Computed values

ordered In1.5Al0.5O3 [R-3] by hybrid DFT (HSE06) -> theoretical band gap 3.34 eV